Simulation summary

With PET-OMATPES, in a cluster expansion on structures that the potential relaxed and DFT didn't, we obtain for Ti$_2$TaCo$_6$Ge$_3$ (space group P$\bar{3}$m1, trigonal) (pair: Co Ti) (remark: or higher) an order–disorder T$_c$ (MLIP cluster expansion) of 4000 K and a temperature of complete disorder from a cluster expansion fitted to a machine-learned potential of 4000 K.
Calculations on Mn$_3$PtB$_2$ (space group Amm2, orthorhombic) (without spin polarization) with r²SCAN yield a volume of 10.1 Å³/atom.
Calculations on Rb4Au5 (space group Pmmm) with r²SCAN yield a ρ$_{calc}$ of 7.54 g/cc, an energy relative to competing phases of 24 meV per atom, a cohesive energy of 2.54 eV atom⁻¹ and an electronic density of states at the Fermi level N(E$_F$) of 0.21 per eV per atom.
Calculations on AuCOCl (space group Cmcm) with r2SCAN+rVV10 yield a ρ$_{calc}$ of 5.32 g/cc, an energy relative to competing phases of 147 meV per atom and a cohesive energy of 4.45 eV atom⁻¹.
Calculations on V3AsN (space group Cmcm) with r2SCAN+rVV10 yield a volume of 12.0 Å³/atom.
With PBE, we obtain for aluminum arsenate (space group I4$_1$md, tetragonal) a shear modulus of 130 GPa and an elastic modulus (E) of 319 GPa.
Calculations on YNi$_3$Cu$_2$ (space group P6/mmm, hexagonal) with r²SCAN yield a ΔH$_f$ of -0.25 eV atom⁻¹.
With r²SCAN, we obtain for MnTi$_3$N$_4$ (space group P4/mmm, tetragonal) a volume of 9.5 Å³/atom.